Q: What does r2SCAN+rVV10 give for YOBr (R-3m, no. 166)?
A: The hole mass (in the ab plane) is 1.6 m_e and the hole mass (along c) is 6.8 m_e.

Task: estimate the r2SCAN result for Cu2Ta4O11 (C2/c).
Answer: hole mass (normal to the ab plane) 1.2 m_e, hole mass (along b) 1.3 m_e and hole mass (along a) 2.6 m_e

Task: estimate the r2SCAN result for NaNdS2O8 (P-1, no. 2).
Answer: hole mass (at 6° from the normal to the ab plane) 3.7 m_e, hole mass (at 11° from [110]) 12 m_e and hole mass (at 17° from [1−10]) 45 m_e

Task: estimate the r2SCAN+rVV10 result for Li2NaIBr2 (Cmc21, no. 36).
Answer: hole mass (along c) 2.5 m_e, hole mass (along b) 4.8 m_e and hole mass (along a) 5.2 m_e

Task: estimate the r2SCAN result for K2YNb6Cl18 (R-3).
Answer: hole mass (in the ab plane) 28 m_e

Task: estimate the r2SCAN+U+rVV10 result for NiMn5O12 (C2/m).
Answer: hole mass (along a) 3.2 m_e, hole mass (along b) 3.2 m_e and hole mass (normal to the ab plane) 8.5 m_e

Task: estimate the r2SCAN+rVV10 result for V2HgO2F8 (P-1, no. 2).
Answer: hole mass (at 15° from a) 2.9 m_e, hole mass (at 13° from b) 6.1 m_e and hole mass (at 3° from the normal to the ab plane) 28 m_e

Task: estimate the r2SCAN+rVV10 result for Al2SbTe4 (P4/nnc, no. 126).
Answer: hole mass (in the ab plane) 0.54 m_e and hole mass (along c) 1.9 m_e

Task: estimate the r2SCAN+rVV10 result for ZrSnSe3 (zirconium tin selenide) (Pnma, no. 62).
Answer: hole mass (along a) 0.43 m_e, hole mass (along b) 0.65 m_e and hole mass (along c) 2.0 m_e

Q: What does r2SCAN+rVV10 give for BiHSe2O6 (Cc, no. 9)?
A: The hole mass (along b) is 2.1 m_e, the hole mass (along a) is 3.1 m_e and the hole mass (along c) is 34 m_e.

Q: What does r2SCAN+rVV10 give for C8H14Cl2N10 (P-1, no. 2)?
A: The hole mass (at 10° from [111]) is 1.4 m_e, the hole mass (at 7° from a) is 5.6 m_e and the hole mass (at 15° from [01−1]) is 32 m_e.

Q: What does r2SCAN+U give for LaCrO3 (lanthanum chromium oxide) (R-3c, no. 167)?
A: The hole mass (in the ab plane) is 4.7 m_e and the hole mass (along c) is 3.7 m_e.

Task: estimate the r2SCAN+rVV10 result for C9H10CuN6O (P-1, no. 2).
Answer: hole mass (at 23° from [11−1]) 15 m_e and hole mass (at 8° from b) 22 m_e

Task: estimate the r2SCAN+rVV10 result for CsInI4 (P21/c).
Answer: hole mass (along c) 0.48 m_e and hole mass (along b) 9.9 m_e

Task: estimate the r2SCAN+rVV10 result for TeSO5 (P-1, no. 2).
Answer: hole mass (at 18° from [1−1−1]) 5.4 m_e, hole mass (at 8° from [110]) 11 m_e and hole mass (at 13° from [01−1]) 14 m_e

Q: What does r2SCAN+rVV10 give for C6H7N3O (C2/c, no. 15)?
A: The hole mass (along b) is 2.7 m_e and the hole mass (at 3° from c) is 12 m_e.

Q: What does r2SCAN+rVV10 give for Rb2WS4 (rubidium tungsten sulfide) (Pnma, no. 62)?
A: The hole mass (along b) is 0.87 m_e, the hole mass (along c) is 2.5 m_e and the hole mass (along a) is 6.1 m_e.

Q: What does r2SCAN+U+rVV10 give for NiH10P4O16 (P-1, no. 2)?
A: The hole mass (at 6° from a) is 6.0 m_e, the hole mass (at 10° from b) is 15 m_e and the hole mass (at 5° from the normal to the ab plane) is 41 m_e.

Q: What does r2SCAN+rVV10 give for In2Ag2Se3S (C2, no. 5)?
A: The hole mass (along a) is 0.30 m_e, the hole mass (along b) is 0.86 m_e and the hole mass (normal to the ab plane) is 1.2 m_e.

Q: What does r2SCAN+rVV10 give for Al2SiTe6 (C2/c, no. 15)?
A: The hole mass (at 16° from [101]) is 0.69 m_e, the hole mass (at 13° from [10−1]) is 2.4 m_e and the hole mass (along b) is 3.7 m_e.

Q: What does r2SCAN+U give for MnOF (R-3m, no. 166)?
A: The hole mass (in the ab plane) is 1.6 m_e and the hole mass (along c) is 12 m_e.

Q: What does r2SCAN give for HoErO2S (P3m1)?
A: The hole mass (in the ab plane) is 0.75 m_e and the hole mass (along c) is 5.7 m_e.

Task: estimate the r2SCAN+rVV10 result for C11H19NO (P-1, no. 2).
Answer: hole mass (along a) 3.0 m_e and hole mass (at 10° from b) 5.1 m_e

Task: estimate the r2SCAN+rVV10 result for Ba4GeSiS8 (Pmc21, no. 26).
Answer: hole mass (along a) 0.67 m_e, hole mass (along b) 2.1 m_e and hole mass (along c) 3.2 m_e

Task: estimate the r2SCAN+rVV10 result for BaAg2PbCl6 (barium silver lead chloride) (R3, no. 146).
Answer: hole mass (in the ab plane) 1.5 m_e and hole mass (along c) 1.3 m_e

Q: What does r2SCAN give for layered perovskite Nb2Sr2O7 (Cmc21, no. 36)?
A: The hole mass (along a) is 1.2 m_e and the hole mass (along c) is 7.0 m_e.

Task: estimate the r2SCAN+rVV10 result for GaCs2BSe4 (C2, no. 5).
Answer: hole mass (at 11° from the normal to the ab plane) 1.1 m_e and hole mass (at 11° from a) 1.4 m_e

Task: estimate the r2SCAN+rVV10 result for Cs2NiP2 (cesium nickel phosphide) (Cmcm, no. 63).
Answer: hole mass (along c) 0.80 m_e and hole mass (along a) 17 m_e

Q: What does r2SCAN give for BaPaNbO6 (P-31c)?
A: The hole mass (in the ab plane) is 2.1 m_e and the hole mass (along c) is 5.2 m_e.

Q: What does r2SCAN give for TlClO4 (Pnma)?
A: The hole mass (along c) is 1.6 m_e, the hole mass (along a) is 1.9 m_e and the hole mass (along b) is 9.6 m_e.

Task: estimate the r2SCAN result for CaCu2S2 (P-3m1).
Answer: hole mass (in the ab plane) 0.69 m_e and hole mass (along c) 1.4 m_e

Q: What does r2SCAN+rVV10 give for C12H18CuN4O4 (P21, no. 4)?
A: The hole mass (along a) is 45 m_e.